Relaxed structures from a DFT study of Fe in place of Hf at the 180° domain wall on (010) in polar orthorhombic (Pca21) Hf0.5Zr0.5O2

They can include metastable forms and reference structures, such as a clean host or a free molecule. Learned potentials proposed many of the starting structures, and made any amorphous part.

The defect with the wall at one place (FeHf27O112Zr28, charge -1, net moment 5 μB), relaxed in r2SCAN+rVV10:
168
Lattice="5.0629 5.2509 0 -5.0629 5.2509 0 0.001 0.0001 35.2089" pbc="T T T"
O -1.278 1.374 0.223
O -3.825 6.5 0.226
O 1.238 6.501 0.227
O -1.277 6.625 0.223
Hf 0.018 2.801 1.144
Zr -2.515 5.074 1.149
Zr 2.548 5.075 1.149
Hf 0.018 8.052 1.144
O 1.893 3.272 2.113
O -0.628 4.554 2.141
O 1.893 8.523 2.113
O -0.628 9.805 2.141
O -0.612 1.932 2.882
O -3.156 5.897 2.907
O 1.907 5.898 2.907
O -0.612 7.183 2.882
Zr -2.492 7.704 3.846
Zr 2.571 7.704 3.846
Hf 0.04 0.172 3.853
Hf 0.04 5.423 3.853
O -1.221 3.859 4.82
O -3.767 4.013 4.818
O 1.296 4.013 4.818
O -1.221 9.11 4.82
O 1.299 1.389 5.236
O -1.217 6.483 5.233
O 3.846 6.483 5.233
O 1.299 6.64 5.236
Hf 0.037 2.797 6.189
Zr -2.494 5.081 6.196
Zr 2.569 5.081 6.197
Hf 0.038 8.048 6.189
O 1.901 3.276 7.147
O 1.901 8.527 7.147
O -0.617 4.557 7.171
O -0.617 9.808 7.171
O -0.632 1.933 7.912
O -3.172 5.898 7.941
O 1.891 5.898 7.941
O -0.632 7.184 7.912
Hf 0.012 0.18 8.898
Hf 0.012 5.431 8.898
Zr -2.521 7.703 8.894
Zr 2.542 7.703 8.894
O 1.232 3.881 9.827
O -1.284 4.003 9.829
O 3.779 4.003 9.829
O 1.232 9.132 9.827
O 1.262 1.375 10.27
O -1.253 6.51 10.274
O 3.81 6.51 10.274
O 1.262 6.626 10.271
Hf -0.031 2.807 11.217
Zr -2.561 5.079 11.224
Zr 2.502 5.079 11.224
Hf -0.031 8.058 11.217
O -1.907 3.275 12.162
O 3.156 3.275 12.162
O 0.615 4.561 12.19
O 0.615 9.813 12.19
O 0.607 1.931 12.927
O 0.607 7.181 12.927
O -1.912 5.909 12.952
O 3.151 5.909 12.952
Hf -0.052 0.174 13.926
Hf -0.052 5.426 13.925
Zr -2.584 7.714 13.921
Zr 2.479 7.714 13.921
O 1.197 3.857 14.875
O -1.319 4.027 14.872
O 3.744 4.027 14.874
O 1.197 9.107 14.875
O -1.305 1.402 15.279
O -3.851 6.482 15.276
O 1.211 6.483 15.276
O -1.305 6.653 15.278
Hf -0.051 2.801 16.268
Zr -2.58 5.09 16.275
Zr 2.479 5.09 16.278
Hf -0.05 8.049 16.268
O -1.888 3.296 17.223
O 3.177 3.298 17.222
O 0.63 4.549 17.247
O 0.638 9.794 17.25
O 0.649 1.911 17.936
O 0.644 7.165 17.944
O -1.873 5.931 17.964
O 3.188 5.934 17.965
Hf -0.043 0.174 18.967
Hf -0.046 5.423 18.982
Zr -2.569 7.718 18.97
Zr 2.483 7.724 18.973
O 1.199 3.849 19.909
O -1.326 4.041 19.918
O 3.75 4.038 19.908
O 1.193 9.104 19.936
O -1.294 1.408 20.308
O -3.842 6.477 20.303
O 1.222 6.481 20.315
O -1.294 6.659 20.314
Hf -0.037 2.79 21.313
Zr -2.598 5.09 21.343
Zr 2.496 5.089 21.317
Hf -0.048 8.064 21.336
O -1.901 8.526 22.233
O -1.869 3.294 22.256
O 0.653 4.539 22.277
O 0.634 9.802 22.334
O 0.666 1.906 22.973
O -1.818 5.92 22.999
O 3.19 5.914 23.004
O 0.674 7.161 22.986
Fe -0.089 0.223 23.903
Hf 0.005 5.419 23.991
Zr -2.554 7.686 23.983
Zr 2.535 7.704 23.998
O 1.273 3.854 24.94
O -1.238 4.018 24.941
O 3.849 4.027 24.91
O 1.316 9.031 25.019
O -3.831 6.473 25.335
O -1.271 6.636 25.349
O -1.282 1.403 25.363
O 1.245 6.448 25.352
Hf 0.007 2.776 26.286
Zr -2.573 5.078 26.272
Zr 2.576 5.075 26.27
Hf 0.002 8.052 26.275
O -1.819 3.296 27.302
O 0.702 4.521 27.314
O -1.84 8.541 27.274
O 0.675 9.778 27.336
O 0.669 1.908 28.019
O -1.862 5.908 28.035
O 3.213 5.909 28.041
O 0.666 7.163 28.012
Hf -0.02 0.166 28.999
Hf -0.02 5.409 28.966
Zr -2.548 7.701 28.972
Zr 2.511 7.704 28.97
O 1.244 3.845 29.984
O -1.272 4.017 29.984
O 3.788 4.013 29.978
O 1.244 9.098 29.989
O -1.294 1.392 30.391
O -3.837 6.476 30.391
O 1.22 6.468 30.383
O -1.294 6.643 30.386
Hf -0.026 2.793 31.325
Zr -2.554 5.078 31.329
Zr 2.501 5.079 31.328
Hf -0.026 8.038 31.324
O -1.887 3.277 32.311
O 0.63 4.547 32.335
O -1.888 8.526 32.308
O 0.629 9.798 32.333
O 0.628 1.931 33.073
O -1.892 5.893 33.1
O 3.168 5.892 33.099
O 0.63 7.18 33.071
Hf -0.02 0.174 34.032
Hf -0.019 5.426 34.035
Zr -2.549 7.698 34.025
Zr 2.514 7.697 34.026
O -1.246 3.882 34.989
O -3.793 3.993 34.991
O 1.27 3.993 34.992
O -1.246 9.133 34.988

The defect with the wall at one place (FeHf27O112Zr28, charge -1, net moment 5 μB), relaxed in r2SCAN+rVV10:
168
Lattice="5.0629 5.2509 0 -5.0629 5.2509 0 0.001 0.0001 35.2089" pbc="T T T"
O -1.2 1.374 0.22
O -3.748 6.509 0.223
O 1.315 6.509 0.223
O -1.2 6.625 0.22
Hf 0.093 2.806 1.166
Zr -2.441 5.078 1.173
Zr 2.622 5.078 1.173
Hf 0.093 8.057 1.166
O -3.094 3.274 2.112
O 1.969 3.274 2.112
O -0.553 4.561 2.139
O -0.553 9.812 2.14
O -0.545 1.93 2.877
O -3.089 5.908 2.902
O 1.973 5.908 2.901
O -0.546 7.18 2.877
Hf 0.115 0.173 3.876
Hf 0.114 5.425 3.874
Zr -2.417 7.713 3.87
Zr 2.646 7.713 3.87
O -1.135 3.856 4.824
O -3.682 4.027 4.824
O 1.381 4.027 4.822
O -1.135 9.106 4.825
O -1.149 1.23 5.225
O -1.149 6.482 5.226
O -3.696 6.652 5.228
O 1.367 6.652 5.227
Hf 0.113 2.8 6.218
Zr -2.416 5.089 6.227
Zr 2.642 5.089 6.225
Hf 0.112 8.048 6.218
O -3.115 3.297 7.171
O 1.951 3.295 7.172
O -0.567 4.549 7.197
O -0.575 9.793 7.2
O -0.586 1.91 7.886
O -3.126 5.933 7.915
O 1.936 5.931 7.914
O -0.582 7.165 7.894
Hf 0.105 0.173 8.916
Hf 0.109 5.423 8.932
Zr -2.421 7.723 8.923
Zr 2.631 7.717 8.92
O -1.136 3.849 9.857
O -3.688 4.038 9.858
O 1.388 4.04 9.867
O -1.131 9.103 9.886
O -1.158 1.226 10.253
O 1.356 1.407 10.257
O -1.16 6.481 10.264
O 1.356 6.659 10.263
Hf 0.1 2.789 11.263
Zr -2.433 5.089 11.267
Zr 2.661 5.09 11.293
Hf 0.11 8.064 11.286
O -3.098 3.274 12.182
O 1.932 3.293 12.205
O -0.589 4.539 12.226
O -0.572 9.801 12.284
O -0.602 1.906 12.923
O 1.88 5.92 12.949
O -0.61 7.16 12.936
O -3.127 5.913 12.954
Fe 0.152 0.222 13.852
Hf 0.058 5.417 13.94
Zr -2.472 7.704 13.948
Zr 2.616 7.685 13.933
O -1.21 3.853 14.889
O -3.786 4.026 14.86
O 1.301 4.017 14.89
O -1.253 9.031 14.967
O -1.17 1.221 15.284
O 1.344 1.402 15.311
O -1.183 6.448 15.301
O 1.333 6.635 15.299
Hf 0.055 2.775 16.235
Zr -2.513 5.075 16.22
Zr 2.635 5.077 16.222
Hf 0.06 8.051 16.224
O -3.16 3.29 17.224
O 1.881 3.295 17.251
O -0.64 4.52 17.263
O -0.613 9.776 17.286
O -0.607 1.907 17.968
O -3.151 5.908 17.99
O 1.925 5.907 17.985
O -0.603 7.162 17.962
Hf 0.082 0.165 18.948
Hf 0.082 5.408 18.915
Zr -2.449 7.703 18.92
Zr 2.611 7.7 18.922
O -1.182 3.844 19.933
O -3.726 4.012 19.927
O 1.334 4.016 19.933
O -1.182 9.097 19.938
O -1.163 1.224 20.34
O -1.158 6.467 20.332
O -3.707 6.642 20.34
O 1.356 6.642 20.335
Hf 0.088 2.793 21.274
Zr -2.439 5.077 21.277
Zr 2.616 5.077 21.279
Hf 0.088 8.037 21.273
O -3.113 3.274 22.257
O 1.949 3.276 22.26
O -0.568 4.546 22.284
O -0.566 9.797 22.282
O -0.566 1.93 23.022
O -3.106 5.891 23.048
O 1.954 5.892 23.049
O -0.568 7.179 23.02
Hf 0.082 0.173 23.981
Hf 0.081 5.425 23.984
Zr -2.452 7.697 23.976
Zr 2.612 7.697 23.975
O 1.308 3.881 24.938
O -1.207 3.992 24.941
O 1.309 9.131 24.938
O -1.207 9.243 24.94
O -1.176 1.248 25.384
O -1.176 6.5 25.385
O -3.724 6.624 25.381
O 1.339 6.624 25.381
Hf 0.044 2.8 26.302
Zr -2.486 5.074 26.308
Zr 2.577 5.074 26.307
Hf 0.044 8.051 26.302
O -1.831 3.271 27.271
O -4.373 4.553 27.299
O 0.69 4.553 27.299
O -1.831 8.522 27.271
O 0.675 1.931 28.041
O 0.674 7.181 28.041
O -1.845 5.896 28.066
O 3.218 5.897 28.065
Hf 0.022 0.171 29.012
Hf 0.022 5.422 29.011
Zr -2.509 7.703 29.004
Zr 2.554 7.703 29.005
O 1.283 3.858 29.979
O -1.234 4.013 29.976
O 3.829 4.013 29.976
O 1.283 9.109 29.979
O -1.237 1.388 30.394
O -3.784 6.482 30.392
O 1.279 6.482 30.392
O -1.237 6.639 30.394
Hf 0.025 2.796 31.348
Hf 0.025 8.047 31.348
Zr -2.507 5.08 31.355
Zr 2.556 5.08 31.355
O -1.838 3.276 32.305
O -4.383 4.556 32.33
O 0.68 4.556 32.33
O -1.838 8.527 32.305
O 0.694 1.932 33.071
O -1.828 5.897 33.099
O 3.235 5.898 33.099
O 0.694 7.183 33.071
Hf 0.051 0.179 34.057
Hf 0.051 5.43 34.057
Zr -2.479 7.702 34.052
Zr 2.584 7.702 34.052
O -1.169 3.88 34.986
O -3.716 4.002 34.988
O 1.347 4.002 34.988
O -1.169 9.132 34.986

The defect with the wall at one place (FeHf27O112Zr28, charge -1, net moment 5 μB), relaxed in r2SCAN+rVV10:
168
Lattice="5.0629 5.2509 0 -5.0629 5.2509 0 0.001 0.0001 35.2089" pbc="T T T"
O -1.278 1.373 0.223
O -3.826 6.503 0.227
O 1.237 6.503 0.227
O -1.278 6.624 0.223
Hf 0.016 2.802 1.157
Zr -2.518 5.075 1.163
Zr 2.545 5.075 1.163
Hf 0.016 8.053 1.157
O 1.892 3.271 2.113
O -0.629 4.557 2.141
O 1.892 8.522 2.113
O -0.629 9.808 2.141
O -0.619 1.931 2.882
O -3.163 5.901 2.907
O 1.9 5.901 2.907
O -0.619 7.181 2.882
Hf 0.034 0.172 3.866
Hf 0.033 5.423 3.866
Zr -2.498 7.706 3.86
Zr 2.565 7.706 3.86
O -1.222 3.859 4.82
O -3.769 4.016 4.818
O 1.294 4.016 4.818
O -1.222 9.11 4.82
O 1.289 1.39 5.236
O -1.227 6.486 5.233
O 3.836 6.486 5.233
O 1.289 6.641 5.236
Hf 0.032 2.8 6.202
Zr -2.499 5.082 6.211
Zr 2.564 5.082 6.211
Hf 0.032 8.051 6.202
O 1.897 3.276 7.147
O 1.897 8.527 7.147
O -0.622 4.561 7.171
O -0.622 9.812 7.171
O -0.642 1.933 7.912
O -3.183 5.902 7.941
O 1.88 5.902 7.941
O -0.642 7.184 7.912
Hf 0.002 0.182 8.912
Hf 0.003 5.433 8.911
Zr -2.53 7.706 8.908
Zr 2.533 7.706 8.908
O 1.221 3.882 9.827
O -1.295 4.007 9.829
O 3.768 4.007 9.831
O 1.221 9.132 9.828
O 1.252 1.375 10.271
O -1.263 6.515 10.274
O 3.799 6.514 10.274
O 1.251 6.626 10.271
Hf -0.039 2.811 11.231
Zr -2.566 5.08 11.237
Zr 2.493 5.081 11.239
Hf -0.038 8.059 11.23
O -1.915 3.275 12.163
O 3.15 3.277 12.162
O 0.605 4.569 12.189
O 0.612 9.813 12.192
O 0.61 1.93 12.925
O 0.607 7.184 12.932
O -1.91 5.913 12.951
O 3.152 5.916 12.953
Hf -0.05 0.177 13.932
Hf -0.054 5.427 13.947
Zr -2.576 7.713 13.935
Zr 2.476 7.719 13.938
O 1.196 3.856 14.865
O -1.328 4.031 14.874
O 3.748 4.029 14.865
O 1.191 9.111 14.894
O -1.297 1.401 15.276
O -3.845 6.481 15.271
O 1.219 6.486 15.283
O -1.297 6.653 15.282
Hf -0.04 2.79 16.273
Zr -2.599 5.088 16.304
Zr 2.493 5.087 16.277
Hf -0.05 8.065 16.298
O -1.874 3.292 17.214
O 3.156 3.273 17.192
O 0.647 4.54 17.235
O 0.629 9.802 17.294
O 0.658 1.908 17.937
O -1.823 5.918 17.962
O 3.183 5.91 17.967
O 0.666 7.163 17.95
Fe -0.092 0.224 18.863
Zr -2.555 7.684 18.945
Hf 0.003 5.417 18.952
Zr 2.533 7.703 18.959
O 1.273 3.853 19.901
O -1.238 4.016 19.902
O 3.849 4.025 19.872
O 1.316 9.029 19.981
O -1.281 1.401 20.322
O 1.246 6.446 20.312
O -3.83 6.471 20.296
O -1.271 6.634 20.311
Hf 0.008 2.773 21.247
Zr -2.572 5.077 21.234
Zr 2.576 5.074 21.231
Hf 0.003 8.049 21.236
O -1.836 8.541 22.238
O -1.814 3.296 22.265
O 0.707 4.517 22.277
O 0.68 9.773 22.3
O 0.673 1.904 22.977
O -1.859 5.906 22.995
O 3.217 5.907 23
O 0.669 7.16 22.972
Hf -0.02 5.406 23.926
Zr -2.548 7.7 23.933
Zr 2.511 7.703 23.931
Hf -0.019 0.163 23.959
O 3.79 4.017 24.947
O 1.246 3.837 24.952
O -1.27 4.02 24.953
O 1.246 9.091 24.957
O -1.293 1.398 25.348
O -3.837 6.466 25.349
O 1.221 6.457 25.34
O -1.293 6.649 25.343
Hf -0.02 2.787 26.29
Zr -2.549 5.08 26.295
Zr 2.507 5.08 26.293
Hf -0.02 8.031 26.289
O -1.852 3.292 27.298
O 0.667 4.525 27.324
O -1.853 8.541 27.295
O 0.666 9.776 27.322
O 0.652 1.908 28.015
O -1.867 5.911 28.04
O 3.194 5.909 28.04
O 0.654 7.157 28.013
Hf -0.033 0.161 28.995
Hf -0.032 5.413 28.998
Zr -2.565 7.705 28.987
Zr 2.499 7.704 28.988
O 1.226 3.846 29.987
O -1.29 4.017 29.984
O 3.773 4.017 29.983
O 1.227 9.097 29.986
O -1.303 1.391 30.389
O -3.85 6.472 30.387
O 1.213 6.473 30.388
O -1.302 6.643 30.389
Hf -0.038 2.791 31.338
Zr -2.57 5.079 31.344
Zr 2.493 5.078 31.344
Hf -0.039 8.042 31.338
O -1.9 3.274 32.31
O 0.618 4.549 32.335
O -1.9 8.525 32.31
O 0.618 9.8 32.335
O 0.625 1.929 33.072
O -1.897 5.894 33.1
O 3.166 5.894 33.1
O 0.625 7.18 33.072
Hf -0.023 0.175 34.047
Hf -0.023 5.426 34.047
Zr -2.552 7.699 34.041
Zr 2.511 7.699 34.041
O -1.247 3.88 34.989
O -3.794 3.996 34.992
O 1.269 3.996 34.992
O -1.247 9.131 34.989

The defect with the wall at one place (FeHf27O112Zr28, charge -1, net moment 5 μB), relaxed in r2SCAN+rVV10:
168
Lattice="5.0629 5.2509 0 -5.0629 5.2509 0 0.001 0.0001 35.2089" pbc="T T T"
O -1.274 1.373 0.223
O -3.821 6.504 0.226
O 1.241 6.504 0.226
O -1.274 6.624 0.223
Hf 0.02 2.802 1.157
Zr -2.513 5.075 1.163
Zr 2.55 5.075 1.163
Hf 0.02 8.053 1.157
O 1.895 3.272 2.115
O -0.627 4.555 2.144
O 1.895 8.523 2.115
O -0.627 9.806 2.143
O -0.614 1.929 2.881
O -3.157 5.902 2.906
O 1.906 5.902 2.906
O -0.613 7.18 2.881
Hf 0.044 0.17 3.866
Hf 0.044 5.421 3.866
Zr -2.487 7.708 3.86
Zr 2.576 7.708 3.86
O -1.21 3.853 4.828
O -3.757 4.021 4.826
O 1.306 4.021 4.826
O -1.21 9.104 4.827
O 1.3 1.397 5.232
O -1.216 6.478 5.23
O 3.847 6.478 5.23
O 1.301 6.648 5.232
Hf 0.041 2.794 6.207
Zr -2.49 5.085 6.215
Zr 2.573 5.085 6.215
Hf 0.041 8.046 6.207
O 1.88 3.292 7.172
O -0.64 4.541 7.199
O 1.88 8.542 7.173
O -0.64 9.792 7.198
O -0.648 1.911 7.895
O -3.191 5.921 7.921
O 1.872 5.922 7.921
O -0.648 7.162 7.895
Hf 0.034 0.169 8.915
Hf 0.035 5.421 8.914
Zr -2.497 7.714 8.91
Zr 2.567 7.713 8.91
O -1.213 3.852 9.864
O -3.759 4.026 9.862
O 1.303 4.028 9.861
O -1.213 9.104 9.862
O 1.291 1.396 10.268
O -1.225 6.483 10.265
O 3.837 6.483 10.266
O 1.291 6.648 10.269
Hf 0.04 2.802 11.257
Zr -2.491 5.084 11.264
Zr 2.568 5.085 11.267
Hf 0.038 8.052 11.254
O 1.904 3.276 12.186
O -0.619 4.564 12.214
O 1.895 8.531 12.195
O -0.619 9.815 12.209
O -0.65 1.931 12.949
O -0.646 7.181 12.949
O -3.188 5.907 12.976
O 1.876 5.908 12.982
Hf 0.003 0.184 13.956
Hf -0.001 5.435 13.97
Zr -2.525 7.706 13.962
Zr 2.529 7.711 13.966
O 1.219 3.878 14.859
O -1.302 4.011 14.871
O 3.772 4.011 14.862
O 1.216 9.138 14.885
O 1.25 1.37 15.307
O -1.266 6.516 15.318
O 3.8 6.516 15.312
O 1.249 6.63 15.318
Hf -0.033 2.798 16.278
Zr -2.583 5.082 16.3
Zr 2.502 5.077 16.278
Hf -0.038 8.079 16.301
O -1.907 3.271 17.192
O 3.129 3.251 17.172
O 0.617 4.559 17.217
O 0.603 9.823 17.274
O 0.611 1.927 17.97
O -1.863 5.898 17.991
O 3.132 5.891 17.994
O 0.623 7.183 17.98
Fe -0.109 0.227 18.866
Hf -0.007 5.422 18.956
Zr -2.565 7.679 18.95
Zr 2.523 7.701 18.964
O 1.266 3.861 19.897
O -1.245 4.01 19.898
O 3.84 4.018 19.868
O 1.307 9.038 19.976
O -1.286 1.397 20.326
O -3.833 6.479 20.308
O 1.24 6.453 20.32
O -1.276 6.631 20.318
Hf 0.003 2.775 21.246
Zr -2.576 5.076 21.234
Zr 2.57 5.074 21.23
Hf -0.003 8.052 21.236
O -1.844 8.541 22.236
O -1.823 3.296 22.263
O 0.698 4.519 22.274
O 0.671 9.776 22.298
O 0.663 1.909 22.981
O -1.869 5.906 22.998
O 3.208 5.907 23.002
O 0.659 7.163 22.975
Hf -0.026 5.408 23.926
Zr -2.554 7.701 23.933
Zr 2.505 7.704 23.931
Hf -0.025 0.165 23.959
O 3.785 4.017 24.946
O 1.241 3.839 24.951
O -1.275 4.02 24.951
O 1.241 9.093 24.956
O -1.298 1.399 25.349
O -3.841 6.468 25.349
O 1.216 6.459 25.34
O -1.298 6.65 25.343
Hf -0.024 2.788 26.29
Zr -2.553 5.081 26.294
Zr 2.503 5.081 26.293
Hf -0.024 8.033 26.288
O -1.856 3.293 27.297
O 0.663 4.526 27.323
O -1.857 8.542 27.294
O 0.662 9.777 27.321
O 0.65 1.909 28.015
O -1.869 5.912 28.04
O 3.191 5.91 28.039
O 0.652 7.159 28.013
Hf -0.034 0.163 28.994
Hf -0.034 5.414 28.997
Zr -2.566 7.706 28.987
Zr 2.498 7.705 28.988
O 1.226 3.847 29.986
O -1.291 4.018 29.984
O 3.772 4.018 29.983
O 1.226 9.098 29.986
O -1.303 1.392 30.389
O -3.85 6.473 30.387
O 1.213 6.473 30.387
O -1.303 6.644 30.389
Hf -0.038 2.792 31.338
Zr -2.57 5.08 31.344
Zr 2.493 5.079 31.344
Hf -0.038 8.043 31.338
O -1.898 3.275 32.31
O 0.62 4.549 32.335
O -1.898 8.526 32.31
O 0.62 9.801 32.335
O 0.628 1.929 33.072
O -1.894 5.895 33.1
O 3.168 5.895 33.1
O 0.628 7.18 33.072
Hf -0.019 0.176 34.047
Hf -0.019 5.427 34.047
Zr -2.549 7.699 34.041
Zr 2.514 7.699 34.041
O -1.242 3.88 34.989
O -3.79 3.996 34.992
O 1.273 3.996 34.992
O -1.243 9.131 34.989

The defect with the wall at one place (FeHf27O112Zr28, charge -1, net moment 5 μB), relaxed in r2SCAN+rVV10:
168
Lattice="5.0629 5.2509 0 -5.0629 5.2509 0 0.001 0.0001 35.2089" pbc="T T T"
O -1.222 1.373 0.219
O -3.769 6.503 0.222
O 1.294 6.503 0.222
O -1.222 6.624 0.218
Hf 0.074 2.802 1.153
Zr -2.459 5.074 1.159
Zr 2.604 5.074 1.159
Hf 0.074 8.053 1.153
O -3.112 3.272 2.111
O 1.951 3.271 2.111
O -0.571 4.555 2.139
O -0.571 9.806 2.139
O -0.555 1.927 2.876
O -3.099 5.902 2.9
O 1.964 5.902 2.9
O -0.555 7.178 2.876
Hf 0.106 0.169 3.861
Hf 0.106 5.42 3.862
Zr -2.425 7.707 3.855
Zr 2.638 7.707 3.855
O -1.146 3.851 4.824
O -3.693 4.021 4.822
O 1.37 4.021 4.822
O -1.146 9.103 4.824
O -1.152 1.225 5.225
O -1.152 6.476 5.225
O -3.699 6.647 5.227
O 1.364 6.647 5.227
Hf 0.107 2.793 6.203
Zr -2.425 5.084 6.211
Zr 2.639 5.084 6.212
Hf 0.107 8.044 6.204
O -3.118 3.291 7.17
O 1.945 3.291 7.171
O -0.576 4.538 7.197
O -0.575 9.789 7.197
O -0.579 1.907 7.888
O -3.122 5.922 7.915
O 1.941 5.923 7.914
O -0.579 7.158 7.888
Hf 0.111 0.166 8.911
Hf 0.111 5.417 8.91
Zr -2.42 7.714 8.905
Zr 2.643 7.714 8.905
O -1.133 3.846 9.867
O -3.68 4.031 9.865
O 1.383 4.031 9.864
O -1.133 9.095 9.867
O -1.148 1.223 10.258
O -1.148 6.474 10.258
O -3.695 6.653 10.26
O 1.368 6.653 10.259
Hf 0.116 2.796 11.258
Zr -2.414 5.086 11.266
Zr 2.646 5.087 11.266
Hf 0.115 8.044 11.258
O -3.111 3.292 12.21
O 1.954 3.291 12.21
O -0.566 4.544 12.237
O -0.57 9.791 12.237
O -0.584 1.905 12.925
O -0.582 7.158 12.931
O -3.126 5.929 12.953
O 1.937 5.928 12.953
Hf 0.108 0.169 13.957
Hf 0.108 5.418 13.972
Zr -2.421 7.715 13.961
Zr 2.636 7.715 13.96
O -1.133 3.848 14.897
O -3.683 4.03 14.892
O 1.389 4.029 14.899
O -1.13 9.104 14.907
O -1.153 1.231 15.296
O -1.156 6.484 15.308
O -3.702 6.645 15.303
O 1.362 6.646 15.305
Hf 0.109 2.786 16.304
Zr -2.428 5.084 16.317
Zr 2.666 5.081 16.318
Hf 0.122 8.067 16.312
O -3.065 3.256 17.203
O 1.974 3.272 17.217
O -0.546 4.552 17.245
O -0.529 9.82 17.267
O -0.564 1.914 17.992
O -3.101 5.894 18.024
O 1.923 5.902 18.007
O -0.579 7.172 17.985
Fe 0.086 0.191 18.911
Hf 0.069 5.434 18.976
Zr -2.472 7.691 18.978
Zr 2.626 7.677 18.976
O 1.298 3.885 19.888
O -1.211 3.999 19.895
O 3.855 3.997 19.89
O 1.311 9.114 19.889
O -1.19 6.506 20.349
O 1.323 6.609 20.345
O -1.192 1.267 20.354
O 1.326 1.375 20.356
Hf 0.032 2.786 21.247
Zr -2.533 5.076 21.228
Zr 2.599 5.073 21.237
Hf 0.039 8.08 21.227
O -1.847 3.273 22.224
O -1.832 8.528 22.228
O -4.382 4.549 22.267
O 0.692 4.542 22.255
O 0.653 1.934 23.007
O -1.873 5.892 23.015
O 3.206 5.893 23.026
O 0.655 7.185 22.992
Hf -0.002 5.421 23.929
Zr -2.529 7.7 23.935
Zr 2.528 7.7 23.932
Hf 0 0.171 23.958
O 1.27 3.852 24.943
O -1.247 4.013 24.938
O 3.816 4.013 24.942
O 1.269 9.104 24.945
O 1.249 6.47 25.342
O -1.267 6.647 25.346
O -1.266 1.395 25.352
O -3.811 6.473 25.352
Hf 0.009 2.791 26.284
Zr -2.52 5.081 26.289
Zr 2.535 5.083 26.289
Hf 0.008 8.037 26.285
O -1.825 3.294 27.289
O 0.693 4.529 27.316
O -1.826 8.544 27.289
O 0.695 9.779 27.315
O 0.682 1.914 28.012
O -1.837 5.911 28.037
O 3.224 5.91 28.038
O 0.684 7.163 28.011
Hf 0.003 0.166 28.991
Hf 0.004 5.417 28.994
Zr -2.529 7.706 28.984
Zr 2.536 7.705 28.985
O 1.266 3.85 29.981
O -1.251 4.018 29.978
O 3.812 4.018 29.978
O 1.266 9.1 29.981
O -1.262 1.393 30.385
O -3.809 6.474 30.382
O 1.254 6.474 30.383
O -1.262 6.644 30.384
Hf 0.005 2.792 31.335
Zr -2.528 5.08 31.34
Zr 2.536 5.08 31.34
Hf 0.005 8.043 31.334
O -1.853 3.277 32.306
O 0.665 4.55 32.33
O -1.854 8.528 32.306
O 0.665 9.8 32.33
O 0.676 1.93 33.067
O -1.846 5.895 33.095
O 3.217 5.895 33.095
O 0.676 7.181 33.067
Hf 0.031 0.176 34.044
Hf 0.031 5.427 34.043
Zr -2.499 7.699 34.037
Zr 2.564 7.699 34.037
O -1.19 3.879 34.985
O -3.738 3.997 34.987
O 1.325 3.997 34.987
O -1.19 9.13 34.985
